DFT results

crystal  symmetry  functional  remark  effective mass of electrons [m0]
MgTiIrGa  F-43m, No. 216  r²SCAN  doubtful  1.32
Lu4Al3N7  R3m, No. 160  HSE06  -  0.32